DFT results

| Crystal | Space group | System | Functional | Remark | Result | lab value |
|---|---|---|---|---|---|---|
| platinum nickel germanide PtNiGe₂ | No. 31 | (100)-oriented surface, 7.2 Å slab | PBEsol | - | electron work function 4.76 eV | - |
| LiBaBi | P-62m | (10-10) surface, 7.3 Å film | PBE | - | E_surf 0.54 J/m² | - |
| CuGaS2 | Pmn21 | (100) surface, 7.5 Å film | PBE | - | mean NN distance 2.250 Å; height difference between the highest and lowest nuclei in the film 6.405 Å; separation of the closest pair of atoms 2.187 Å | - |
| ordered ZrSnS₃.₅Se₀.₅ | No. 8 | As substitutional on S (AsS) (site 5 of 5), 1-in-14 replacement | r²SCANh | doubtful: the step to a band edge, which was taken from another method's bands, may not hold here | computed widest DOS gap near the Fermi level E_F 0.310 eV; computed occupied-unoccupied gap 0.310 eV | - |
| Pd-Au compound PdAu | No. 166 | (112̄0)-oriented surface, 9.9 Å slab | PBEsol | doubtful | electronic density of states near the Fermi level (within about 0.2 eV) 0.813 states/eV per atom | - |
| ordered Zn₀.₅Cd₀.₅Te | No. 115 | - | PBEsol | - | maximum zone-centre vibrational frequency of the computational cell 169.5 1/cm; CdTe–ZnTe mixing energy (F4̄3m endmembers as reference) 10.83 meV/atom | - |
| ordered Mg₀.₂₅Zn₀.₅Cd₀.₂₅O | No. 6 | - | PBEsol | - | bulk modulus K 125 GPa | - |
| TiGeSi | C2/c | - | r2SCAN | - | volume 14.9 Å³ per atom | - |
| PbSSeZn(101̄0) slab | No. 186 | 3.4 Å slab | r2SCAN | - | electron affinity χ 3.67 eV | - |
| corundum-type rhodium(III) oxide(0001) slab | - | 6.9 Å slab | optB88-vdW | - | computed lowest direct bandgap 0.402 eV | bulk Rh2O3 (III, Pbca): band gap = 1.2 eV |
| magnesium | No. 225 | - | r²SCAN+D4 | - | electronic density of states near the Fermi level (within about 0.2 eV) 0.443 states/eV per atom; average Fermi velocity 11.16 10⁵ m/s | - |
| BInNSb | No. 160 | O substitutional on N (ON), 1-in-7 replacement | PBEsol | - | ΔE_sub -1.56 eV | - |
| silver nitrite | No. 44 | 2D sheet, 2 layers thick | PBE0@PBE | - | electron affinity χ 4.63 eV | - |
| tantalum niobium vanadium carbide Ta₃Nb₂VC₃ | No. 156 | Sc substitutional on Nb (Sc(Nb)) (site 1 of 2), 1-in-8 replacement | r2SCAN | - | ΔE_sub 0.50 eV | - |
| Ge₂O₆Ti(001) slab | No. 5 | 17.3 Å slab | RPBE | - | electron affinity χ 4.52 eV | - |
| Ba2CaOsO6 | Fm-3m | N substituting for O, 16.7% N | r2SCAN | - | electronic density of states near the Fermi level (within about 0.4 eV) 0.067 states/eV per atom; spin polarization ratio near the Fermi energy 62.67 %; total magnetic moment per cell 1 Bohr magnetons; highest spin magnetic moment among all atomic sites 0.419 Bohr magnetons | - |